Compound	Space group	Case	Theory	E_vac − E_CBM [eV]
ScInN2	P4/mmm	(110) surface, 9.1 Å film	revPBE	3.34